compound  space group  functional  remark  result
Rb₂SBr₄  I4/mmm  TASK  -  calculated smallest direct gap 2.694 eV
VCrPt₆  P4/mmm  HSE06  -  C13 175.1 GPa; C33 330.2 GPa; C44 106.8 GPa; maximum spin magnetic moment on a single atom 3.547 μ_B; Poisson's ratio (Voigt–Reuss–Hill average) 0.318; isotropic aggregate VP 4.376 km/s
LiBrI6  R-3m  PBEsol  without LO-TO splitting  highest optical phonon frequency at Γ 198 1/cm
PdGeTe₃  C2/m  r²SCAN+rVV10  -  volume per atom 30.3 Å³/atom